When α-Ta (applied [001]–[110] shear of +2.25%) is calculated with vdW-DF2, the density of states N(E) averaged over approximately EF ± 0.2 eV is 1.484 states/eV per atom, the average Fermi velocity is 5.496 10⁵ m/s, the energy difference ΔE with respect to the unstrained lattice is 1.772 meV atom⁻¹ and the tangential stress is 1.367 GPa.
When Sc4TiCd5 (P4/mmm) is calculated with WC, the density of states N(E) averaged over approximately EF ± 0.2 eV is 1.032 states/eV per atom, the spin polarisation of the electronic states near the Fermi level is 3.14 % and the maximum spin magnetic moment on a single atom is 0.785 μ_B.
We ran rev-vdW-DF2 on Se6 Sn1 Ti2 (P-31m) (2 GPa) and found that its density of states N(E) averaged over approximately EF ± 0.2 eV is 0.390 states/eV per atom.
When β1-Cu3Al (Fm-3m) is calculated with GGA-PBEsol, the density of states N(E) averaged over approximately EF ± 0.2 eV is 0.265 states/eV per atom and the average Fermi velocity is 11.82 10⁵ m/s.
We ran HISS on Co3 Mo1 W2 (Pmm2) (biaxially strained by +2.4% in the (010) plane) (remark: doubtful: the k-mesh, or the interpolation on it, may be too coarse) and found that its density of states N(E) averaged over approximately EF ± 0.2 eV is 0.677 states/eV per atom.
We ran r²SCAN on Ag2 Ba3 Pd2 (Immm) and found that its density of states N(E) averaged over approximately EF ± 0.2 eV is 0.465 states/eV per atom.
We ran HISS on Hf2 In1 Te4 (P2/m) and found that its density of states N(E) averaged over approximately EF ± 0.2 eV is 0.323 states/eV per atom.
We ran r²SCAN+D3(BJ) on Ta1 Te2 (Fmm2) and found that its density of states N(E) averaged over approximately EF ± 0.2 eV is 0.869 states/eV per atom and its average Fermi velocity is 2.728 10⁵ m/s.
We ran r²SCAN on Pd1 Pt4 (C2/m) (ε_[010] = -1%, uniaxial) and found that its density of states N(E) averaged over approximately EF ± 0.2 eV is 1.786 states/eV per atom, its energy difference ΔE with respect to the unstrained lattice is 0.715 meV atom⁻¹ and its uniaxial stress σ (positive in tension) is -1.952 GPa.
When W1 Zn2 Zr5 (I4/mmm) is calculated with r²SCAN, the density of states N(E) averaged over approximately EF ± 0.2 eV is 1.056 states/eV per atom, the C11 is 184.0 GPa, the C12 is 77.67 GPa, the C13 is 95.56 GPa, the C33 is 115.6 GPa and the C44 is 54.93 GPa.
When Ru3Al2Si (Cmmm) (+4.5% biaxial strain in the (100) plane, other dimensions held) is calculated with r²SCAN+rVV10, the density of states N(E) averaged over approximately EF ± 0.2 eV is 0.620 states/eV per atom.
When Mn1 Pt1 Rh2 (P4/mmm) (2.5 GPa) is calculated with LDA+SOC, the density of states N(E) averaged over approximately EF ± 0.2 eV is 1.250 states/eV per atom, the maximum spin magnetic moment on a single atom is 2.915 μ_B and the maximum absolute m_orb over all atomic sites is 0.062 μ_B.
We ran GGA-PBEsol on Sc3As2Se (P-3m1) (+1.5% uniaxial strain along [11-20], other dimensions held) and found that its density of states N(E) averaged over approximately EF ± 0.2 eV is 0.288 states/eV per atom, its energy difference ΔE with respect to the unstrained lattice is 2.082 meV atom⁻¹ and its uniaxial stress σ (positive in tension) is 2.402 GPa.
When Al3 As2 In1 N2 (Cm) (3 GPa) is calculated with LDA, the density of states N(E) averaged over approximately EF ± 0.2 eV is 0.059 states/eV per atom.
We ran BEEF-vdW on Co1 Ta1 W2 (Fm-3m) (remark: not the ground state) and found that its density of states N(E) averaged over approximately EF ± 0.2 eV is 0.838 states/eV per atom, its average Fermi velocity is 2.642 10⁵ m/s, its spin polarisation of the electronic states near the Fermi level is -0.55 % and its maximum spin magnetic moment on a single atom is 1.331 μ_B.
When Ni1 Pd1 Pt1 Si2 (Pmc2_1) (biaxially strained by -1.2% in the (100) plane) is calculated with rev-vdW-DF2, the density of states N(E) averaged over approximately EF ± 0.2 eV is 0.146 states/eV per atom.
When W5Ir (Cmmm) is calculated with r²SCAN, the density of states N(E) averaged over approximately EF ± 0.2 eV is 0.944 states/eV per atom.
We ran vdW-DF3-opt2 on Ag3In5 (Pmmm) and found that its density of states N(E) averaged over approximately EF ± 0.2 eV is 0.357 states/eV per atom.
When Cr1 F1 I2 (Immm) is calculated with rev-vdW-DF2, the density of states N(E) averaged over approximately EF ± 0.2 eV is 0.163 states/eV per atom, the average Fermi velocity is 2.059 10⁵ m/s, the spin polarisation of the electronic states near the Fermi level is 99.87 % and the maximum spin magnetic moment on a single atom is 2.914 μ_B.
When Ag1 C1 S3 (R-3c) is calculated with HSE, the density of states N(E) averaged over approximately EF ± 0.2 eV is 0.303 states/eV per atom.
We ran AM05 on Cr7 Ga1 (I4/mmm) (remark: doubtful) and found that its density of states N(E) averaged over approximately EF ± 0.2 eV is 0.654 states/eV per atom, its spin polarisation of the electronic states near the Fermi level is 3.58 % and its maximum spin magnetic moment on a single atom is 1.053 μ_B.
When A15 Cr3Ge (-4.5% biaxial strain in (111), no Poisson relaxation) is calculated with r²SCAN (remark: doubtful: the average over energy may be far from the value at the Fermi level itself, and can even change the other way), the density of states N(E) averaged over approximately EF ± 0.2 eV is 0.637 states/eV per atom.
We ran MVS on CoPd2Zn (P4mm) (-0.75% biaxial strain in the (001) plane) and found that its density of states N(E) averaged over approximately EF ± 0.2 eV is 0.617 states/eV per atom, its average Fermi velocity is 3.721 10⁵ m/s, its spin polarisation of the electronic states near the Fermi level is -47.24 % and its maximum spin magnetic moment on a single atom is 1.935 μ_B.
We ran SCAN on Al1 Ge4 La2 Li3 (P-4m2) and found that its density of states N(E) averaged over approximately EF ± 0.2 eV is 0.092 states/eV per atom.
We ran HSE12+SOC on Pd1 Sc5 Si4 (P4/mmm) (remark: doubtful: the cell's symmetry or starting geometry may have kept it from a lower structure) and found that its density of states N(E) averaged over approximately EF ± 0.2 eV is 0.557 states/eV per atom.
When A15 Nb3Sn (Pm-3n) (biaxially strained by -3% in the (110) plane) is calculated with r²SCAN (remark: doubtful: the cells may differ in a second way, such as a distortion that only some of them made, so their differences needn't come from the stated change), the density of states N(E) averaged over approximately EF ± 0.2 eV is 1.079 states/eV per atom.
We ran HSE on Nb5In3 (Cmmm) (on the lattice of Hf5In3) and found that its density of states N(E) averaged over approximately EF ± 0.2 eV is 0.684 states/eV per atom.
We ran GGA-PBEsol on FeCo3Al2 (P4/mmm) (+0.5% uniaxial strain along [001]) and found that its density of states N(E) averaged over approximately EF ± 0.2 eV is 0.402 states/eV per atom, its maximum spin magnetic moment on a single atom is 2.765 μ_B, its E_MCA (positive: easy axis, negative: easy plane) is 0.030 meV atom⁻¹, its magneto-crystalline anisotropy energy (MAE) per volume (positive values favour an easy axis) is 0.433 MJ/m³, its orbital magnetic moment of the most magnetic element is 0.050 μ_B and its energy difference ΔE with respect to the unstrained lattice is 0.170 meV atom⁻¹.
We ran r²SCAN on Au7 Ir1 (Fm-3m) and found that its density of states N(E) averaged over approximately EF ± 0.2 eV is 0.533 states/eV per atom.
We ran HSE on Al3 Ca2 Mg1 Pd4 (P-4m2) and found that its density of states N(E) averaged over approximately EF ± 0.2 eV is 0.352 states/eV per atom.
We ran AM05 on Hf3 Nb3 Pt2 (Pmm2) (in the Ta3Nb3Pt2 lattice) and found that its density of states N(E) averaged over approximately EF ± 0.2 eV is 0.629 states/eV per atom.
When Bi (Pnma) (at 4 GPa) is calculated with r²SCAN (remark: doubtful), the density of states N(E) averaged over approximately EF ± 0.2 eV is 0.359 states/eV per atom.